Calculations on a Si atom (in Cl3Si; bonded to 3 Cl, and to 3 W of the surface) of the adsorbed product of the step SiCl4 → SiCl3* + Cl* on adsorbate-free W(110) (adsorbed at a surface density of 0.88 × 10¹⁴ per cm²) with r2SCAN+rVV10 (remark: the product may have lower forms) yield a length of the shortest silicon–chlorine bond of 2.07 angstrom, a largest bonded Si–Cl distance of 2.20 angstrom, a shortest Si–W_surf bond distance of 2.43 angstrom, a Si-W bond length to surface (max) of 3.04 angstrom and a height above the topmost non-hydrogen atom of the adsorbate-free surface of 2.3 angstrom.